Computed values

At the GGA-PBEsol level, ZnLuAlSe4 (No. 82) shows an E_form of -1.0 eV per atom. According to LDA (VWN), CaLiGa3 (No. 119) (-4.5% uniaxial strain along [100]) has a DOS near E_F (about ±0.2 eV) of 0.361 states/eV per atom. According to r²SCAN, Cr3Pt4 (No. 139) has a volumetric mass density of 16.25 g/cm^3, a mean distance to the closest neighbouring atom of 2.598 Å, an a of 2.666 Å, a unit-cell parameter c of 26.93 Å and an average Pt-site bond length (12 nearest neighbors) of 2.730 Å. According to r²SCAN, CdTiO3 (Pnma) (+1.6% uniaxial strain along [001], other dimensions held) has an electron effective mass m* of 0.88 mₑ. At the PET-OMat-S (machine-learned potential) level, MnFeHfSi2 (No. 119) shows a bulk modulus K of 171 GPa. At the GGA-PBEsol level, FeIrNi6 (P4/mmm) shows a bulk modulus K of 235 GPa. At the r²SCAN level, PtAgCuAl (Pmmm) (-0.8% biaxial strain in the (001) plane) shows a theoretical bandgap of 0.0 eV. At the r²SCAN level, Sc6Bi2SbS3 (No. 12) shows a volumetric mass density of 5.768 g/cm^3, a mean distance to the closest neighbouring atom of 2.718 Å, an a of 6.749 Å, a length of lattice vector b of 11.69 Å, a unit-cell parameter c of 6.983 Å and a β (conventional cell) of 108.8 degrees. At the HSE06+BSE level, Mg2Ga2O5 (No. 194) (on the lattice of Mg2In2O5) shows a median of the optical transition energies of 6.351 eV. At the GGA-PBEsol level, InGa3P2Sb2 (Cmm2) (-1.5% uniaxial strain along [100]) shows a theoretical bandgap of 0.0 eV. At the PET-OMat-S (machine-learned potential) level, ScCu2Al3 (No. 191) shows a lowest ω_opt(Γ) (< 0 if imaginary) of 51.34 cm⁻¹. According to HSE, zinc-blende beryllium selenide has an electron effective mass m* of 0.33 mₑ.